DFT results

V_Y in cubic Y2O3 (charge +1, spin 1, on the Y site with 6 O at a mean 2.28 Å, about C1 symmetry, nucleus: Y with 6 O at 2.23 to 2.32 Å, 2.28 Å from the atom with the most spin) was studied in HSE06 (remark: the state is in doubt; the isotropic part lacks core polarization), where its principal ⁸⁹Y hyperfine value (smallest in size) equals 1.71 MHz, its principal ⁸⁹Y hyperfine value (middle in size) equals 2.95 MHz and its principal ⁸⁹Y hyperfine value (largest in size) equals 3.10 MHz.

The reaction Si-O + H2O → Si-OH + H-O of one molecule with one Si-O bond in non-crystalline SiO2 of normal mass density from a bond-switching simulation (molecule-free starting geometry, one bond chosen for a low-lying saddle point: length 1.62 Å, target Si attached to 4 O, departing O attached to 2 Si at 122° relative to the bond) was studied in r2SCAN+rVV10 (remark: the glass is a bond-switching model), where its Bader charge of the attacked Si equals 3.26 e and its Bader charge of the leaving O equals -1.61 e.

a superlattice of alternating rutile TiO2 and SnO2 layers in the (001) orientation (5 and 1 cation planes in turn, stress-free, space group Cmcm, the ideal rutile cell's axes a ≤ b) was studied in PBEsol on r2SCAN+rVV10 geometries (remark: this method missed its lab check; the rutile cell can't hold a distortion that may lower it), where its optical permittivity along a equals 6.66, its optical permittivity along b equals 6.66 and its optical permittivity along c equals 7.80.

Within r2SCAN with half a core hole, an O atom (of a hydroxyl; neighbours Zn at 1.94 Å (which has 5 O), In at 2.11 Å (5 O); H at 1.017 Å; 1.02 Å from the defect) at interstitial H (charge +1; as a hydroxyl; nearest metals Zn at 2.3 Å, In at 2.4 Å, Ga at 2.5 Å, Zn at 2.7 Å and In at 3.0 Å) in amorphous In-Ga-Zn oxide (In:Ga:Zn = 4:2:3) (1 eV broadening, energy scale calibrated to ZnO's measured peak) (remark: not checked against measurements; a learned potential made the glass; includes a lasting rearrangement of the glass) is found to have a peak cross-section of the O K-edge absorption (1st of 3 peaks) of 0.92 Mb, a peak cross-section of the O K-edge absorption (2nd of 3 peaks) of 0.71 Mb and a peak cross-section of the O K-edge absorption (3rd of 3 peaks) of 1.29 Mb.

an isolated system of two neutral beryllium atoms (lowest electronic state found, unrestricted calculation) was studied in scalar-relativistic CCSD(T) (remark: unlike r2SCAN's), where its net number of unpaired spins (1.8 Å apart) equals 0.00.

the reaction Ti(CH3CH(CH3)O)* → Ti(CH3C(CH3)O)* + H* on Si-terminated C54-TiSi2(111) was studied in optB88-vdW//rev-vdW-DF2 (remark: this method puts whole depositions too far uphill), where its reaction energy (each species adsorbed separately) equals 0.61 eV.

Within r2SCAN ΔSCF on r2SCAN+rVV10 geometries, an N atom (in C3H8N; bonded to 2 C, and to Si of the surface) of the adsorbed product of the step Hf(NEtMe)4 → Hf(NEtMe)3* + NEtMe* on bare β-Si3N4(0001) (coverage 0.67 per nm²) (remark: its lab check passed, but had no case like this; the surface is metastable, as it has a lower form; the product may have lower forms) is found to have a core-level N 1s binding energy (from the vacuum level of the adsorbate-free surface, calibrated to one measured line) of 403.41 eV, a core-level N 1s binding-energy shift (relative to the substrate's own line) of 0.77 eV, an initial-state part of the N 1s shift (relative to the substrate's own line) of 0.44 eV and a final-state (screening) part of the N 1s shift (relative to the substrate's own line) of 0.33 eV.

Within RPBE, the Σ9 (110) twist grain boundary in bcc Nb (remark: not checked against measurements; the cut leaves faces that lie above the crystal's plain ones) is found to have a work of separation of 3.70 J/m².